crystal & space group & system & functional & R(589 nm) [%] & n(589 nm) & extinction coefficient at 589 nm & n(193 nm) & extinction coefficient at 193 nm \\
\hline
monoclinic intermetallic RePd6Au2 & C2/m, No. 12 & +1% biaxial strain in the (010) plane & AM05 & 68.67 & 2.824 & 4.630 & 1.163 & 1.579 \\